Relaxed structures from a DFT study of C on O's site next to interstitial Cu in SiO2 (P3221)

They can include metastable forms and reference structures, such as a clean host or a free molecule. Learned potentials proposed many of the starting structures, and made any amorphous part.

A periodic cell (CCuO95Si48, charge +1, net moment 2 μB), relaxed in HSE06:
145
Lattice="-12.4556 4.3147 0 -2.4911 -12.9442 0 7.4733 4.3147 10.9336" pbc="T T T"
Si -11.177 -2.032 0.028
Si -8.684 2.236 0.039
O -2.267 -6.219 0.546
O -12.252 2.575 0.62
O -4.722 -10.413 0.656
O -12.215 -6.071 0.7
O -7.246 -6.106 0.734
O -4.749 -1.833 0.703
O -9.755 -1.746 0.758
O -7.272 2.477 0.766
O -2.242 -11.145 1.116
O -9.736 -6.885 1.072
O -4.755 -6.861 1.093
O -7.241 -2.532 1.133
O -2.244 -2.54 1.125
O -4.729 1.851 1.062
O -12.23 -2.46 1.173
O -9.772 1.793 1.169
Si -3.676 -10.87 1.797
Si -11.143 -6.581 1.79
Si -6.162 -6.584 1.827
Si -1.263 -6.551 1.755
Si -8.659 -2.261 1.816
Si -3.672 -2.266 1.826
Si -6.121 2.079 1.817
Si -11.223 2.163 1.761
O -11.667 -7.934 2.492
O -6.649 -7.94 2.545
O -4.136 -3.629 2.539
O 0.719 -3.529 2.505
O -1.683 0.718 2.511
O -1.694 -7.873 2.554
O -9.171 -3.544 2.614
O -6.514 0.687 2.557
O -1.293 -5.269 2.749
O -3.553 -9.704 2.903
O -10.957 -5.45 2.919
O -5.996 -5.434 2.944
O -3.543 -1.088 2.923
O -8.491 -1.022 2.913
O 1.366 -1.042 2.907
O -6.015 3.21 2.953
Si -2.624 -8.619 3.642
Si -0.389 -4.231 3.563
Cu -10.195 -0.006 3.595
Si -2.634 0.043 3.625
Si -10.1 4.335 3.618
Si -7.579 -8.624 3.667
Si -10.072 -4.357 3.686
Si -5.057 -4.34 3.652
Si -7.422 -0.013 3.655
O -1.276 -3.09 4.253
O -8.498 1.035 4.333
O -3.595 1.147 4.296
O -8.543 -7.547 4.371
O -3.571 -7.547 4.378
O -5.998 -3.235 4.353
O 1.44 1.088 4.381
O -11.073 -3.371 4.464
C 0.823 -5.021 4.629
O -1.683 -9.333 4.739
O -9.138 3.564 4.666
O -9.08 -5.025 4.758
O -4.125 -5.017 4.78
O -6.596 -0.741 4.796
O -1.726 -0.598 4.8
O -4.166 3.644 4.803
Si -1.246 -1.988 5.447
Si -8.647 2.26 5.448
Si -8.641 -6.389 5.489
Si -3.656 -6.385 5.491
Si -6.113 -2.121 5.503
Si -3.686 2.259 5.464
Si 1.295 2.267 5.474
Si 1.302 -6.494 5.553
O 0.247 -1.834 6.034
O -7.225 2.494 6.136
O -7.211 -6.144 6.184
O -2.206 -6.14 6.158
O -9.681 -1.904 6.166
O -4.706 -1.83 6.211
O -2.257 2.487 6.166
O 2.728 2.534 6.153
O 2.712 -2.542 6.513
O -4.706 -6.821 6.632
O -7.188 -2.591 6.599
O -2.213 -2.469 6.64
O -4.749 1.764 6.575
O 0.237 1.812 6.604
O -7.238 6.129 6.602
O 0.263 -6.89 6.717
Si 1.274 -2.26 7.207
Si -6.145 -6.573 7.312
Si -1.195 -6.584 7.337
Si -8.617 -2.345 7.296
Si -3.645 -2.258 7.349
Si -6.165 2.043 7.283
Si -1.198 2.05 7.299
Si 3.779 2.068 7.282
O 0.788 -3.621 7.91
O -1.725 -7.925 8.045
O -9.116 -3.702 7.992
O -4.103 -3.635 8.047
O -6.683 0.693 7.985
O -1.679 0.689 8.016
O 3.286 0.697 7.97
O -4.135 5.011 8.027
O 1.395 -1.084 8.301
O 3.958 -5.489 8.39
O -6.028 -5.399 8.413
O -1.081 -5.4 8.427
O -6.031 3.218 8.375
O -1.091 3.205 8.422
O 3.873 3.221 8.404
O -3.552 -1.096 8.462
Si 2.333 -8.627 9.094
Si -5.083 -4.315 9.134
Si -0.114 -4.286 9.075
Si -7.612 -0.031 9.091
Si -2.607 0.014 9.149
Si 2.337 -0.016 9.061
Si -5.11 4.32 9.105
Si -0.154 4.294 9.144
O 3.825 -3.284 9.743
O 1.427 -7.472 9.751
O -6.016 -3.196 9.819
O -1.024 -3.159 9.773
O 1.409 1.069 9.812
O -6.072 5.422 9.784
O -3.541 1.122 9.861
O -1.097 5.371 9.887
O 0.85 -4.951 10.184
O 3.255 -0.755 10.158
O -6.668 -0.676 10.229
O 0.796 3.59 10.244
O 5.706 3.626 10.249
O -4.187 -5.032 10.273
O -1.669 -0.661 10.275
O -4.201 3.637 10.253
Si 1.327 -6.323 10.878
Si 3.738 -2.121 10.855
Si -6.164 -2.037 10.931
Si -1.179 -2.049 10.93
Si 1.303 2.226 10.927
Si 6.232 2.261 10.896

A periodic cell (CCuO95Si48, net moment 1 μB), relaxed in HSE06:
145
Lattice="-12.4556 4.3147 0 -2.4911 -12.9442 0 7.4733 4.3147 10.9336" pbc="T T T"
Si -6.179 -2.086 0.021
Si -1.217 -2.02 0.005
Si -11.155 -2.015 0.056
Si -8.733 2.211 0.059
O -2.272 -6.246 0.536
O -12.245 2.698 0.64
O -4.744 -10.433 0.659
O -12.243 -6.046 0.671
O -4.755 -1.826 0.728
O -7.285 -6.13 0.759
O -9.734 -1.748 0.773
O -7.317 2.452 0.788
O -9.784 -6.942 0.993
O -4.761 1.858 1.036
O -2.26 -11.137 1.1
O -4.774 -6.854 1.074
O -7.251 -2.574 1.127
O -2.243 -2.532 1.139
O -12.24 -2.449 1.165
O -9.83 1.763 1.153
Si -11.172 -6.608 1.74
Si -3.691 -10.884 1.795
Si -6.169 -6.584 1.83
Si -1.272 -6.56 1.763
Si -3.667 -2.268 1.839
Si -11.28 2.088 1.783
Si -6.143 2.077 1.818
Si -8.65 -2.246 1.855
O 0.477 -3.556 2.332
O -11.744 -7.958 2.412
O -1.696 -7.932 2.499
O -4.135 -3.637 2.539
O -1.689 0.705 2.517
O -6.62 -7.945 2.561
O -9.179 -3.557 2.606
O -6.489 0.702 2.592
O -1.356 -5.331 2.792
O -3.575 -9.721 2.905
O -10.924 -5.511 2.885
O -6.001 -5.43 2.94
O -8.404 -1.055 2.936
O -3.548 -1.097 2.943
O -6.017 3.231 2.931
O 1.39 -1.156 2.979
Si -0.36 -4.285 3.545
Si -2.617 -8.638 3.617
Si -2.62 0.019 3.643
Si -10.108 4.3 3.59
Si -7.57 -8.63 3.665
Si -10.089 -4.375 3.659
Si -5.056 -4.34 3.654
Si -7.42 -0.017 3.668
O -1.27 -3.144 4.277
O -3.573 1.122 4.334
O -8.528 -7.549 4.367
O -3.546 -7.55 4.352
O -11.14 -3.435 4.41
O -5.99 -3.228 4.354
O -8.401 1.101 4.403
O 1.429 1.055 4.357
Cu -10.131 0.217 4.55
O -9.056 3.645 4.639
O -1.685 -9.364 4.715
O -9.095 -5.033 4.745
C 0.765 -5.029 4.684
O -4.137 -5.031 4.783
O -6.571 -0.719 4.824
O -1.7 -0.631 4.797
O -4.168 3.621 4.799
Si -1.221 -2.033 5.437
Si 1.296 2.237 5.448
Si 1.232 -6.532 5.487
Si -8.641 -6.385 5.477
Si -3.649 -6.4 5.477
Si -6.11 -2.113 5.506
Si -3.67 2.252 5.481
Si -8.563 2.37 5.465
O 0.263 -1.825 6.047
O -9.724 -2.065 6.135
O 2.731 2.499 6.126
O -2.222 -6.162 6.179
O -7.213 -6.136 6.174
O -4.697 -1.848 6.22
O -2.239 2.501 6.17
O -7.151 2.621 6.163
O -4.719 -6.859 6.595
O -7.188 -2.594 6.595
O 2.789 -2.394 6.551
O -4.719 1.78 6.617
O 0.245 1.794 6.592
O -7.23 6.123 6.594
O 0.248 -6.998 6.697
O -2.193 -2.461 6.657
Si 1.309 -2.216 7.207
Si -6.14 -6.577 7.293
Si -1.173 -6.602 7.326
Si -8.637 -2.371 7.266
Si -1.181 2.048 7.301
Si -6.137 2.085 7.314
Si 3.786 2.072 7.265
Si -3.627 -2.255 7.356
O 0.884 -3.592 7.922
O -6.711 0.731 7.963
O -1.677 0.696 8.02
O 3.306 0.709 7.978
O -4.14 5.018 8.021
O -1.722 -7.903 8.094
O -9.054 -3.707 8.058
O -4.077 -3.624 8.074
O 3.913 -5.447 8.298
O 1.381 -1.041 8.31
O -6.001 -5.397 8.382
O -1.011 -5.379 8.369
O -6.004 3.223 8.441
O -1.06 3.198 8.423
O 3.878 3.244 8.365
O -3.556 -1.077 8.458
Si -0.063 -4.27 9.041
Si -7.649 -0.025 9.043
Si 2.331 -8.623 9.098
Si -5.073 -4.322 9.135
Si 2.346 0.006 9.066
Si -5.077 4.342 9.143
Si -2.609 0.027 9.155
Si -0.155 4.298 9.171
O 1.41 -7.463 9.73
O 3.799 -3.286 9.728
O -0.989 -3.146 9.728
O -6.024 -3.214 9.812
O 1.431 1.099 9.813
O -6.021 5.453 9.827
O -3.529 1.136 9.876
O -1.127 5.358 9.893
O 0.864 -4.94 10.18
O 3.261 -0.751 10.154
O -6.711 -0.705 10.166
O -4.191 -5.047 10.275
O -1.671 -0.668 10.269
O 0.785 3.6 10.283
O 5.652 3.624 10.279
O -4.144 3.658 10.261
Si 3.736 -2.124 10.846
Si 1.31 -6.325 10.867
Si -1.192 -2.068 10.906
Si -6.189 -2.04 10.904

A periodic cell (CCuO95Si48, charge -1), relaxed in HSE06:
145
Lattice="-12.4556 4.3147 0 -2.4911 -12.9442 0 7.4733 4.3147 10.9336" pbc="T T T"
Si -3.709 -6.396 0.011
Si -6.175 -2.088 0.003
Si -1.219 -2.04 0.027
Si -8.674 2.269 0.002
Si -8.672 -6.301 0.068
O -4.759 -10.743 0.436
O -2.283 -6.165 0.706
O -4.765 -1.87 0.738
O -9.762 -1.79 0.714
O -7.241 2.564 0.674
O -12.318 -6.145 0.762
Si -1.31 0.828 0.772
O -12.224 2.357 0.78
O -2.308 -11.444 0.861
O -7.293 -6.014 0.852
O -12.242 -2.579 1.033
O -4.791 1.754 0.987
O -9.79 -6.805 1.111
O -4.8 -6.823 1.123
O -2.257 -2.72 1.115
O -7.28 -2.551 1.089
O -9.688 1.84 1.171
Si -11.206 -6.566 1.845
Si -1.184 -6.628 1.797
Si -3.654 -2.351 1.813
Si -8.686 -2.259 1.821
Si -6.173 2.046 1.761
Si -6.183 -6.548 1.898
Si -11.122 2.032 1.88
Cu -4.395 -9.726 1.971
O -1.624 0.483 2.338
O -1.638 -7.985 2.524
O -6.657 -7.945 2.542
O -4.179 -3.697 2.54
O -6.666 0.688 2.472
O -11.619 -7.946 2.563
O -9.187 -3.601 2.557
O -11.492 0.657 2.628
O -11.059 -5.396 2.944
O -0.995 -5.42 2.852
O -8.515 -1.099 2.93
O -5.997 3.176 2.893
O -3.525 -1.203 2.951
O 1.422 -1.083 2.964
O -5.99 -5.475 3.084
Si -2.541 -0.058 3.534
O -3.705 -9.453 3.589
Si -7.586 -8.669 3.645
Si -0.101 -4.336 3.624
Si -7.586 0.021 3.619
Si -10.107 -4.321 3.673
Si -5.1 -4.284 3.715
Si -10.101 4.34 3.672
Si -2.509 -8.479 3.824
O -3.44 1.09 4.241
O -8.546 -7.581 4.34
O -1.055 -3.215 4.283
O -6.074 -3.141 4.301
O -8.52 1.137 4.309
O 1.455 1.173 4.345
O -3.072 -7.09 4.437
O -11.025 -3.24 4.432
O -9.15 -5.061 4.739
O -1.58 -0.673 4.679
O 0.742 -5.035 4.797
O -6.644 -0.635 4.754
O -9.183 3.631 4.8
O -4.184 3.568 4.763
O -1.45 -9.165 4.86
O -4.195 -4.807 4.944
Si -1.146 -2.044 5.39
Si -3.656 2.188 5.41
Si -8.65 -6.414 5.454
Si 1.259 -6.37 5.515
Si -6.191 -2.017 5.453
Si -8.663 2.26 5.462
Si 1.362 2.333 5.472
Si -3.575 -6.146 5.603
O -7.204 -6.153 6.111
O 0.275 -1.828 6.118
O -4.779 -1.797 6.2
O -9.772 -1.704 6.174
O -7.241 2.511 6.167
O -2.311 2.461 6.239
O 2.791 2.464 6.2
O -4.704 -6.848 6.527
O -2.29 -5.791 6.504
O -7.289 -2.49 6.529
O -2.235 -2.448 6.501
O -4.779 1.677 6.47
O 0.177 -6.794 6.63
O 2.744 -2.559 6.581
O 0.25 1.874 6.554
O -7.186 6.062 6.6
Si -6.124 -6.565 7.236
Si 1.316 -2.266 7.266
Si -8.705 -2.245 7.26
Si -3.637 -2.238 7.252
Si -6.141 2.042 7.255
Si 3.852 2.018 7.321
Si -1.165 2.06 7.286
Si -1.181 -6.492 7.436
O 3.207 -7.929 7.876
O -3.999 -3.642 7.95
O -1.715 -7.889 8.033
O 0.81 -3.609 8
O 3.358 0.644 8.009
O -6.657 0.726 8.037
O -1.564 0.67 8.007
O -4.097 5.054 8.015
O -5.977 -5.347 8.28
O -5.943 3.237 8.32
O 3.936 -5.426 8.398
O -3.485 -1.089 8.38
O 1.44 -1.1 8.372
O -1.054 3.211 8.415
O 3.978 3.151 8.442
O -0.962 -5.441 8.638
Si -5.018 -4.293 9.017
Si 2.333 -8.575 9.113
Si -7.605 -0.003 9.123
Si -2.564 0.025 9.094
Si 2.383 -0.014 9.103
Si -0.126 4.308 9.138
Si -5.086 4.369 9.094
Si -0.056 -4.245 9.199
O 1.207 -7.41 9.488
O -5.893 -3.095 9.617
O -3.51 1.16 9.734
O 3.876 -3.242 9.828
O 1.435 1.087 9.798
O -6.044 5.471 9.763
O -0.98 -3.119 9.876
O -1.08 5.381 9.869
O -4.189 -5.023 10.192
O 3.283 -0.722 10.236
O 0.826 3.601 10.235
O -4.188 3.651 10.234
O 0.908 -4.89 10.324
O -6.699 -0.702 10.26
O -1.687 -0.635 10.279
C 5.775 3.912 10.519
Si 1.202 -6.421 10.747
Si -6.191 -2.113 10.859
Si -3.693 2.271 10.896

A periodic cell (CCuO95Si48, charge +1, net moment 2 μB), relaxed in DD-r2SCAN (41.7% exact exchange):
145
Lattice="-12.2604 4.2471 0 -2.4521 -12.7414 0 7.3562 4.2471 10.7833" pbc="T T T"
Si -13.405 -6.228 0.003
Si -8.494 -6.238 0.001
Si -10.99 -1.967 0.039
Si -8.547 2.203 0.061
O -2.18 -6.11 0.507
O -12.023 2.579 0.535
O -4.596 -10.253 0.607
O -11.969 -5.972 0.657
O -7.073 -6.006 0.687
O -4.62 -1.813 0.659
O -9.563 -1.692 0.737
O -7.133 2.413 0.761
O -2.155 -10.962 1.147
O -9.527 -6.777 1.099
O -4.622 -6.754 1.12
O -7.081 -2.506 1.132
O -4.605 1.834 1.084
O -2.151 -2.499 1.156
O -11.996 -2.407 1.204
O -9.608 1.729 1.197
Si -1.233 -6.469 1.739
Si -11.075 2.131 1.711
Si -3.605 -10.721 1.776
Si -10.948 -6.502 1.769
Si -6.042 -6.503 1.806
Si -8.498 -2.254 1.789
Si -3.594 -2.253 1.81
Si -6.001 2.016 1.813
O -11.502 -7.856 2.414
O 0.629 -3.485 2.394
O -1.672 0.663 2.444
O -6.561 -7.857 2.475
O -1.689 -7.807 2.47
O -4.083 -3.614 2.48
O -9.046 -3.535 2.535
O -6.383 0.617 2.513
O -1.308 -5.239 2.773
O -3.533 -9.592 2.908
O -10.806 -5.413 2.927
O -5.922 -5.388 2.947
O -3.513 -1.105 2.923
O 1.304 -1.052 2.883
O -8.347 -1.047 2.907
O -5.938 3.117 2.965
Cu -10.04 0.02 3.352
Si -0.411 -4.167 3.527
Si -7.477 -8.487 3.624
Si -2.611 -8.483 3.593
Si -9.94 -4.287 3.641
Si -5.001 -4.27 3.612
Si -7.296 -0.021 3.627
Si -2.612 0.042 3.58
Si -9.973 4.268 3.558
O -1.285 -3.018 4.19
O -8.368 1.053 4.221
O -3.552 1.17 4.211
O -8.423 -7.384 4.281
O -3.533 -7.375 4.276
O -5.93 -3.139 4.26
O 1.387 1.117 4.269
O -10.927 -3.272 4.365
C 0.874 -4.875 4.541
O -9.029 3.537 4.63
O -1.685 -9.142 4.719
O -8.955 -4.898 4.735
O -4.09 -4.891 4.77
O -6.506 -0.694 4.808
O -1.717 -0.557 4.771
O -4.109 3.632 4.778
Si -8.484 -6.259 5.418
Si -3.583 -6.26 5.422
Si -1.211 -1.939 5.384
Si -8.496 2.234 5.362
Si -3.607 2.248 5.395
Si 1.289 2.253 5.394
Si 1.309 -6.342 5.461
Si -5.998 -2.08 5.451
O 0.291 -1.798 5.916
O -2.127 -6.033 6.047
O -9.468 -1.887 6.043
O -7.067 2.453 6.013
O 2.739 2.486 6.017
O -7.042 -6.038 6.065
O -4.574 -1.825 6.108
O -2.168 2.453 6.053
O 2.717 -2.517 6.45
O -4.626 1.739 6.523
O 0.287 1.775 6.549
O -4.582 -6.729 6.58
O 0.311 -6.747 6.647
O -7.018 -2.575 6.569
O -2.118 -2.428 6.605
O -7.069 6.039 6.555
Si 1.274 -2.251 7.101
Si -6.029 -6.494 7.214
Si -1.152 -6.49 7.235
Si -8.466 -2.341 7.202
Si -6.057 1.987 7.18
Si -1.155 1.995 7.203
Si 3.735 2.015 7.175
Si -3.56 -2.251 7.272
O 0.756 -3.606 7.761
O -6.597 0.636 7.835
O 3.226 0.642 7.816
O -1.701 -7.833 7.897
O -9.001 -3.691 7.857
O -4.033 -3.622 7.939
O -1.667 0.641 7.88
O -4.098 4.893 7.881
O 1.361 -1.112 8.219
O -5.944 -5.356 8.337
O 3.874 -5.448 8.317
O -5.967 3.126 8.298
O -1.078 3.117 8.345
O 3.763 3.139 8.313
O -1.086 -5.348 8.357
O -3.514 -1.111 8.394
Si 2.287 -0.018 8.93
Si 2.246 -8.486 8.965
Si -5.022 -4.254 9.029
Si -0.134 -4.211 8.95
Si -7.514 -0.035 8.966
Si -2.584 0.02 9.035
Si -0.159 4.232 9.019
Si -5.064 4.254 8.981
O 1.365 -7.304 9.575
O 3.75 -3.194 9.579
O -1.028 -3.061 9.601
O 1.374 1.097 9.626
O -6.015 5.378 9.612
O -5.943 -3.113 9.66
O -3.498 1.151 9.704
O -1.097 5.322 9.722
O 0.822 -4.818 10.083
O 3.19 -0.7 10.058
O -6.578 -0.627 10.122
O 0.78 3.581 10.143
O 5.551 3.609 10.149
O -4.158 -4.927 10.204
O -1.656 -0.603 10.182
O -4.163 3.629 10.152
Si 1.321 -6.192 10.726
Si 3.702 -2.064 10.709
Si 6.131 2.257 10.737
Si 1.307 2.211 10.769

A periodic cell (CCuO95Si48, net moment 1 μB), relaxed in DD-r2SCAN (41.7% exact exchange):
145
Lattice="-12.2604 4.2471 0 -2.4521 -12.7414 0 7.3562 4.2471 10.7833" pbc="T T T"
Si -6.068 -2.029 0.022
Si -1.178 -1.958 0.006
Si -10.962 -1.958 0.059
Si -8.58 2.202 0.064
O -2.188 -6.148 0.483
O -4.606 -10.26 0.611
O -11.996 -5.954 0.622
O -12.001 2.655 0.608
O -7.105 -6.029 0.703
O -4.633 -1.791 0.678
O -9.531 -1.716 0.736
O -7.148 2.421 0.738
O -9.57 -6.831 1.026
O -2.169 -10.965 1.128
O -4.639 -6.76 1.102
O -4.623 1.843 1.066
O -7.086 -2.534 1.154
O -2.16 -2.477 1.157
O -12.005 -2.401 1.188
O -9.624 1.728 1.182
Si -10.978 -6.529 1.718
Si -1.241 -6.472 1.733
Si -3.612 -10.732 1.773
Si -6.05 -6.508 1.806
Si -8.496 -2.231 1.839
Si -3.595 -2.246 1.814
Si -11.085 2.034 1.766
Si -6.023 2.021 1.794
O -11.575 -7.875 2.341
O 0.461 -3.534 2.274
O -1.685 -7.841 2.433
O -1.683 0.658 2.448
O -6.546 -7.866 2.484
O -4.088 -3.615 2.467
O -9.053 -3.548 2.532
O -6.398 0.634 2.502
O -1.372 -5.268 2.769
O -3.533 -9.606 2.906
O -10.783 -5.467 2.89
O -5.919 -5.39 2.942
O -8.294 -1.077 2.949
O -3.522 -1.108 2.94
O -5.945 3.127 2.945
O 1.352 -1.171 2.977
Si -0.394 -4.207 3.493
Si -9.97 4.239 3.542
Si -7.476 -8.496 3.62
Si -2.596 -8.496 3.572
Si -9.959 -4.308 3.612
Si -4.995 -4.271 3.606
Si -7.311 -0.014 3.619
Si -2.607 0.027 3.595
O -1.28 -3.039 4.179
O -3.543 1.154 4.239
O -8.419 -7.39 4.272
O -3.515 -7.387 4.256
O -10.993 -3.334 4.311
O -5.917 -3.139 4.258
O -8.26 1.137 4.303
O 1.384 1.088 4.258
Cu -9.985 0.271 4.474
O -8.93 3.64 4.616
O -1.675 -9.165 4.698
O -8.984 -4.914 4.727
C 0.708 -4.906 4.665
O -4.083 -4.905 4.758
O -6.472 -0.664 4.795
O -1.701 -0.573 4.77
O -4.117 3.614 4.776
Si 1.22 -6.407 5.416
Si -8.493 -6.265 5.407
Si -3.575 -6.275 5.405
Si -5.996 -2.059 5.43
Si -1.193 -1.971 5.363
Si -3.597 2.245 5.409
Si 1.293 2.23 5.378
Si -8.405 2.363 5.391
O 0.296 -1.78 5.931
O -9.528 -2.018 6.003
O 2.739 2.464 6.012
O -2.137 -6.07 6.063
O -7.052 -6.036 6.052
O -4.573 -1.822 6.102
O -2.154 2.466 6.052
O -6.993 2.595 6.065
O -4.597 -6.749 6.543
O -7.033 -2.554 6.536
O 2.781 -2.36 6.479
O 0.291 1.768 6.542
O -7.067 6.021 6.549
O 0.297 -6.895 6.647
O -2.111 -2.43 6.596
O -4.597 1.755 6.564
Si 1.3 -2.201 7.101
Si -6.031 -6.496 7.194
Si -1.138 -6.527 7.23
Si -8.492 -2.356 7.158
Si -6.024 2.031 7.223
Si -1.147 1.994 7.204
Si 3.742 2.014 7.173
Si -3.552 -2.246 7.258
O 0.846 -3.577 7.768
O 3.233 0.65 7.831
O -6.62 0.676 7.817
O -1.712 -7.832 7.942
O -8.948 -3.694 7.894
O -4.03 -3.614 7.93
O -1.669 0.643 7.875
O -4.099 4.895 7.869
O 3.828 -5.406 8.222
O 1.337 -1.07 8.234
O -5.933 -5.357 8.31
O -1.016 -5.339 8.3
O 3.792 3.144 8.303
O -3.516 -1.102 8.379
O -5.93 3.129 8.376
O -1.073 3.106 8.351
Si -0.081 -4.203 8.915
Si -7.552 -0.027 8.919
Si 2.283 0.004 8.945
Si 2.272 -8.489 8.975
Si -5.02 -4.255 9.014
Si -2.588 0.025 9.033
Si -0.18 4.231 9.048
Si -5.018 4.275 9.02
O 1.374 -7.311 9.57
O 3.716 -3.194 9.554
O -5.956 -3.122 9.637
O -0.993 -3.062 9.561
O 1.382 1.125 9.64
O -3.493 1.155 9.712
O -1.131 5.324 9.717
O -5.944 5.408 9.66
O 0.844 -4.818 10.069
O -6.629 -0.653 10.068
O 3.183 -0.698 10.063
O -4.152 -4.922 10.182
O -1.658 -0.62 10.165
O -4.087 3.648 10.156
O 0.746 3.586 10.185
O 5.565 3.618 10.17
Si 1.317 -6.198 10.718
Si 3.692 -2.072 10.697
Si -6.075 -1.985 10.756
Si -1.149 -2.014 10.757

A periodic cell (CCuO95Si48, charge -1), relaxed in DD-r2SCAN (41.7% exact exchange):
145
Lattice="-12.2604 4.2471 0 -2.4521 -12.7414 0 7.3562 4.2471 10.7833" pbc="T T T"
Si -8.568 -6.222 0.024
Si -6.048 -2.015 0.011
Si -1.177 -1.958 0.033
Si -8.542 2.252 0.011
O -4.706 -10.503 0.501
O -9.552 -1.761 0.648
O -7.1 2.532 0.639
O -2.204 -6.078 0.684
O -12.08 -6.021 0.716
O -7.158 -5.983 0.745
O -4.638 -1.809 0.716
O -11.965 2.313 0.716
Si -1.296 0.907 0.818
O -2.251 -11.215 0.889
O -4.702 1.686 1.013
O -9.61 -6.735 1.117
O -4.688 -6.748 1.105
O -2.162 -2.645 1.149
O -11.994 -2.498 1.106
O -7.109 -2.52 1.104
O -9.489 1.769 1.2
Si -6.087 1.978 1.742
Si -11.032 -6.501 1.816
Si -6.087 -6.468 1.817
Si -1.157 -6.541 1.812
Si -8.534 -2.262 1.777
Si -3.571 -2.313 1.807
Si -10.938 1.947 1.856
Cu -4.879 -9.171 2.124
O -1.611 0.457 2.335
O -6.526 -7.899 2.443
O -9.059 -3.62 2.437
O -6.62 0.638 2.418
O -11.493 -7.878 2.474
O -1.61 -7.897 2.49
O -4.131 -3.671 2.461
O -11.359 0.571 2.548
O -1.053 -5.375 2.908
O -8.414 -1.156 2.929
O -5.924 3.088 2.888
O -10.893 -5.384 2.953
O -5.954 -5.418 3.003
O -3.477 -1.212 2.975
O 1.374 -1.146 2.973
O -3.472 -9.667 3.243
Si -2.519 -0.041 3.524
Si -7.489 -8.538 3.591
Si -9.96 -4.261 3.597
Si -5.032 -4.261 3.632
Si -0.137 -4.272 3.603
Si -7.503 -0.019 3.582
Si -9.969 4.237 3.622
Si -2.526 -8.529 3.678
O -8.397 -7.388 4.208
O -5.975 -3.129 4.244
O -1.045 -3.108 4.215
O -3.434 1.109 4.18
O -3.349 -7.259 4.271
O -10.855 -3.133 4.282
O -8.422 1.093 4.264
O 1.422 1.137 4.296
O -9.004 -4.918 4.701
O -6.539 -0.642 4.699
O -1.595 -0.614 4.707
O -9.021 3.58 4.738
O -4.11 3.566 4.718
O -1.5 -9.041 4.827
O 0.709 -4.917 4.792
O -4.118 -4.846 4.804
Si -8.483 -6.272 5.367
Si 1.287 -6.259 5.42
Si -3.541 -6.204 5.43
Si -6.056 -2.005 5.382
Si -1.107 -1.983 5.352
Si -8.5 2.225 5.395
Si -3.566 2.192 5.35
Si 1.351 2.28 5.419
O -7.03 -6.048 5.986
O 0.33 -1.781 6.025
O -9.53 -1.687 6.018
O -7.055 2.47 6.027
O -2.143 -5.917 6.143
O -4.626 -1.797 6.063
O 2.795 2.439 6.088
O -2.184 2.461 6.092
O -4.581 -6.749 6.526
O -7.098 -2.468 6.497
O -2.128 -2.438 6.495
O -4.623 1.703 6.46
O 0.309 1.803 6.545
O -7.02 5.968 6.513
O 0.292 -6.75 6.569
O 2.765 -2.498 6.556
Si -6.023 -6.483 7.156
Si -1.127 -6.476 7.244
Si -8.539 -2.236 7.155
Si -3.559 -2.248 7.168
Si 1.322 -2.241 7.191
Si -6.028 2.002 7.165
Si -1.129 2.007 7.199
Si 3.822 1.974 7.218
O 3.136 -7.838 7.725
O -3.969 -3.648 7.821
O -1.68 -7.828 7.886
O 0.796 -3.586 7.874
O -1.614 0.635 7.866
O 3.308 0.597 7.859
O -6.564 0.666 7.862
O -4.089 4.93 7.866
O -5.935 -5.305 8.23
O 3.85 -5.375 8.309
O -3.483 -1.12 8.305
O 1.406 -1.108 8.319
O -1.054 3.121 8.349
O -5.917 3.153 8.272
O -1.031 -5.36 8.391
O 3.923 3.065 8.364
Si -4.988 -4.223 8.915
Si 2.299 -8.437 8.997
Si -0.133 -4.206 9.017
Si -7.503 0.001 8.979
Si -2.587 0.021 8.975
Si 2.345 0.004 8.983
Si -0.139 4.247 9.015
Si -5.055 4.306 8.983
O 1.187 -7.274 9.353
O -5.833 -2.996 9.462
O 3.81 -3.129 9.628
O 1.423 1.138 9.628
O -3.52 1.16 9.597
O -5.988 5.432 9.612
O -1.058 -3.067 9.65
O -1.081 5.355 9.68
O -4.178 -4.9 10.12
O 3.229 -0.651 10.147
O -6.605 -0.63 10.139
O -4.152 3.631 10.127
O 0.769 -4.829 10.188
O -1.706 -0.605 10.159
O 0.791 3.603 10.151
C 5.703 3.918 10.403
Si 1.184 -6.319 10.623
Si -6.095 -2.034 10.718
Si 3.735 -2.022 10.78
Si -3.632 2.262 10.761
